DFT results

| Formula | Symmetry | Method | Remark | Bulk modulus B [GPa] |
|---|---|---|---|---|
| Ca₄Zn₃Sn | R3̄m, no. 166 | PBEsol | - | 38 |
| Zn₄Se₂STe | I4̄2m, no. 121 | r2SCAN | - | 65 |
| SbGaS₂Te | Cc, no. 9 | PBEsol | - | 16 |
| BaAu₂SiS₂Se₂ | P2₁2₁2, no. 18 | MACE-MPA-0 (machine-learned potential) | - | 16 |
| La₂AgIn₃ | P3m1, no. 156 | PET-OMAD-S (machine-learned potential) | - | 56 |
| Ir2Bi2TeS | P21 | PET-OMAD-S (machine-learned potential) | - | 127 |
| Mg₃HfTi₂N₆ | C2/m, no. 12 | PET-OMAD-S+D3(BJ) (machine-learned potential) | - | 212 |
| Ba2Ag3Se2S2 | I4/mmm | r2SCAN | - | 46 |
| YTaN2O | Pmc21 | SevenNet-0 (machine-learned potential) | - | 171 |
| IrRh₂Co₄ | C2/m, no. 12 | MACE-MPA-0 (machine-learned potential) | - | 234 |
| Ba₃SiCl₂ | Immm, no. 71 | PET-OMAD-S+D3(BJ) (machine-learned potential) | - | 25 |
| ZnAlGaSe4 | Imma | PBEsol | - | 72 |
| Cs₂Ga₂As₂O | C2/m, no. 12 | SevenNet-l3i5 (machine-learned potential) | - | 19 |
| MgCd₃STe₃ | R3m, no. 160 | PET-OMat-S (machine-learned potential) | - | 37 |
| Au₄Ag₃CdIn | Cm, no. 8 | r2SCAN | - | 115 |
| CdSnZnO₃ | P2₁/m, no. 11 | PBEsol | - | 74 |
| Ca2Pt2SiGe | P21 | PBEsol | - | 85 |
| Co₂FeIn | Immm, no. 71 | r2SCAN | - | 164 |
| Ta4MoWCo10 | Fmmm | PET-OMat-S (machine-learned potential) | - | 225 |
| Ta₃Pd | Cmmm, no. 65 | EAM (force field) | doubtful: it relaxed to a cell whose proportions differ from the given one's by over 8% | 176 |
| In4AlP4As | I-4m2 | r2SCAN | - | 70 |
| YSc₃Rh₄Te₄ | P4̄3m, no. 215 | MACE-MPA-0+D3(BJ) (machine-learned potential) | - | 134 |
| WRh₂Al | P4/mmm, no. 123 | HSE06 | - | 274 |
| VMoMn2Co12 | Imm2 | MACE-MPA-0 (machine-learned potential) | - | 173 |